Li2H2SbCl [Pm, #6]; DFT (PBE); min. Sb–1NN distance 1.719 Å; d_max from Sb to its first coordination shell 1.719 Å